AlSiSe3 (P-31m); r²SCAN+rVV10; ab-plane effective electron mass: 0.16 m_e; electron m* (∥ c): 0.29 m_e
Rb3Tl3HgCl8 (R-3m); r²SCAN+rVV10; ab-plane effective electron mass: 1.3 m_e; electron m* (∥ c): 1.8 m_e
C12H12F6N2O4Si (P21/c); r²SCAN+rVV10; conduction-band effective mass 11° off the bc-plane normal: 3.1 m_e; b-axis electron effective mass: 4.9 m_e; effective mass m_n* for electrons 11° away from the c axis: 7.2 m_e
Ba2InMoO6 (I4/mmm); r²SCAN+U; ab-plane effective electron mass: 3.3 m_e; electron m* (∥ c): 2.0 m_e
KLaPuBr6 (P-31c); r²SCAN+rVV10; ab-plane effective electron mass: 22 m_e
FrCl4 (P1); r²SCAN+rVV10; conduction-band effective mass along the [110] axis: 0.14 m_e
Ca2YMoO6 (P21/c); r²SCAN+U; b-axis electron effective mass: 0.81 m_e; effective mass of electrons along the crystallographic a axis: 0.99 m_e; m_e* (⊥ ab): 4.9 m_e
TlMnTiTe3 (P21/m); r²SCAN+rVV10; effective mass of electrons along the crystallographic a axis: 0.44 m_e; m_e* (⊥ ab): 11 m_e; b-axis electron effective mass: 12 m_e
ZnVSi2O6 (C2/c); r²SCAN+U; m_e* at 15° from the ab-plane normal: 0.45 m_e; b-axis electron effective mass: 0.52 m_e; electron mass 15° off the a-axis: 0.56 m_e
ZnSn(SO4)2 (R-3); r2SCAN; ab-plane effective electron mass: 0.94 m_e; electron m* (∥ c): 1.5 m_e
Ag2HgSiS4 (I-42m); r2SCAN; ab-plane effective electron mass: 0.18 m_e; electron m* (∥ c): 0.30 m_e
ZnGe(PO4)2 (C2/m); r2SCAN; b-axis electron effective mass: 0.41 m_e; effective mass m_n* for electrons 5° away from [101]: 0.45 m_e; effective mass m_n* for electrons 5° away from [10−1]: 0.51 m_e
ScSnMoO6 (P42nm); r²SCAN+U; ab-plane effective electron mass: 5.1 m_e; electron m* (∥ c): 25 m_e
CrSb3(PO4)6 (R3); r²SCAN+U; ab-plane effective electron mass: 0.78 m_e; electron m* (∥ c): 0.74 m_e
C3H5F5O2S (P21/c); r²SCAN+rVV10; electron mass 4° off the a-axis: 1.9 m_e; m_e* at 4° from the ab-plane normal: 4.3 m_e; b-axis electron effective mass: 7.2 m_e
monoclinic wolframite-type CuWO4 (P2/c); r2SCAN; conduction-band effective mass 23° off the bc-plane normal: 1.4 m_e; effective mass m_n* for electrons 23° away from the c axis: 7.0 m_e
C19H25NO8 (P1); r²SCAN+rVV10; effective mass of electrons along the crystallographic a axis: 1.1 m_e; electron effective mass m_e* (2° off the b-axis): 12 m_e
Na2Cd3Cl8 (C2/m); r²SCAN+rVV10; b-axis electron effective mass: 0.41 m_e; electron mass transverse to that direction: 0.44 m_e
BaF2 (P63/mmc); r2SCAN; ab-plane effective electron mass: 0.66 m_e; electron m* (∥ c): 0.55 m_e
CsTlSeO3 (P-3m1); r2SCAN; ab-plane effective electron mass: 0.59 m_e; electron m* (∥ c): 0.49 m_e
Ag3BiSb2S6 (P-1); r2SCAN; m_e* at 9° from the ab-plane normal: 0.33 m_e; effective mass m_n* for electrons 21° away from [110]: 1.0 m_e; effective mass m_n* for electrons 17° away from [1−10]: 1.7 m_e
RbCrP2Se2S5 (C2); r²SCAN+rVV10; b-axis electron effective mass: 1.5 m_e; electron mass 13° off the a-axis: 12 m_e; m_e* at 13° from the ab-plane normal: 15 m_e
LaLuS3 (Cmcm); r2SCAN; effective mass of electrons along the crystallographic a axis: 0.39 m_e; b-axis electron effective mass: 0.64 m_e; electron m* (∥ c): 0.74 m_e
VSe (P63/mmc); r2SCAN; ab-plane effective electron mass: 6.8 m_e; electron m* (∥ c): 0.61 m_e
Li4NiPdO6 (C2); r²SCAN+U; effective mass m_n* for electrons 9° away from [101]: 0.99 m_e; b-axis electron effective mass: 2.1 m_e; effective mass m_n* for electrons 9° away from [10−1]: 7.5 m_e
InCm2SbO7 (Imma); r2SCAN; b-axis electron effective mass: 0.32 m_e; electron m* (∥ c): 0.33 m_e; effective mass of electrons along the crystallographic a axis: 0.34 m_e
Cs3Pm2BiSe6 (C2/m); r²SCAN+rVV10; m_e* at 6° from the ab-plane normal: 0.55 m_e; b-axis electron effective mass: 0.62 m_e; electron mass 6° off the a-axis: 0.67 m_e
C12H12CaN2O8 (P21/c); r²SCAN+rVV10; effective mass m_n* for electrons 21° away from [101]: 2.5 m_e; effective mass m_n* for electrons 14° away from [10−1]: 4.0 m_e; b-axis electron effective mass: 8.5 m_e
K3Mn(AsO4)2 (C2/m); r²SCAN+U; b-axis electron effective mass: 1.1 m_e
Mo3O4(PO4)3 (P-1); r²SCAN+U; effective mass m_n* for electrons 14° away from [10−1]: 28 m_e
C3H10ClNO3 (P212121); r²SCAN+rVV10; electron m* (∥ c): 4.3 m_e; b-axis electron effective mass: 10 m_e; effective mass of electrons along the crystallographic a axis: 17 m_e
La2Ti3O9 (C2/m); r2SCAN; b-axis electron effective mass: 0.50 m_e; effective mass of electrons along the crystallographic a axis: 0.54 m_e